Q: What does transition-state theory on r2SCAN+rVV10 give for the reaction W-O + HCl → W-Cl + H-O of one molecule with one W-O bond in WO₃ glass (at one 1.81 Å bond picked as typical, with the attacked W bonded to 4 O, and the leaving O to 2 W at an angle of 124° to the bond) (remark: not checked against measurements; a learned potential made the glass; its cells are open ones, with large voids; the attacked bond doesn't fully break; no tunnelling or back reaction)?
A: The decadic logarithm of the kinetic prefactor in s⁻¹ with the zero-point vibrational term at 25 °C is 12.7, the decadic logarithm of the kinetic prefactor in s⁻¹ with the zero-point vibrational term at 400 °C is 12.2 and the decadic logarithm of the kinetic prefactor in s⁻¹ with the zero-point vibrational term at 900 °C is 12.0.

Q: What does transition-state theory on r2SCAN+rVV10 give for the reaction S-S + NH3 → S-NH2 + H-S of one molecule with one S-S bond in GeS₂ glass (at one 2.02 Å bond picked as typical, with the attacked S bonded to 1 S and 1 Ge, and the leaving S to 1 S and 1 Ge at an angle of 105° to the bond) (remark: not checked against measurements; a learned potential made the glass; the highest of 2 saddles; no tunnelling or back reaction)?
A: The decadic logarithm of the kinetic prefactor in s⁻¹ with the zero-point vibrational term at 900 °C is 12.1.

Q: What does transition-state theory on r2SCAN+rVV10 give for the reaction Nb-O + NH3 → Nb-NH2 + H-O of one molecule with one Nb-O bond in Nb₂O₅ glass (at one 3.39 Å bond picked for a low transition state, with the attacked Nb bonded to 5 O, and the leaving O to 2 Nb at angles of 113° and 134° to the bond) (remark: not checked against measurements; a learned potential made the glass; other bonds change too; includes the molecule's move from another atom, where it may react more easily; the attacked bond doesn't fully break; no tunnelling or back reaction)?
A: The decadic logarithm of the kinetic prefactor in s⁻¹ with the zero-point vibrational term at 25 °C is 14.6, the decadic logarithm of the kinetic prefactor in s⁻¹ with the zero-point vibrational term at 400 °C is 13.6 and the decadic logarithm of the kinetic prefactor in s⁻¹ with the zero-point vibrational term at 900 °C is 13.3.

Q: What does transition-state theory on r2SCAN+rVV10 give for the reaction Zn-O + NH3 → Zn-NH2 + H-O of one molecule with one Zn-O bond in ZnSnO₃ glass (at one 1.92 Å bond picked for a low transition state, with the attacked Zn bonded to 4 O, and the leaving O to 2 Zn and 1 Sn at angles of 123° and 125° to the bond) (remark: not checked against measurements; a learned potential made the glass; other bonds change too; includes the molecule's move from another atom, where it may react more easily; rough, as the saddle's unstable mode wasn't resolved; the attacked bond doesn't fully break; no tunnelling or back reaction)?
A: The decadic logarithm of the kinetic prefactor in s⁻¹ with the zero-point vibrational term at 25 °C is 13.7, the decadic logarithm of the kinetic prefactor in s⁻¹ with the zero-point vibrational term at 400 °C is 13.3 and the decadic logarithm of the kinetic prefactor in s⁻¹ with the zero-point vibrational term at 900 °C is 13.3.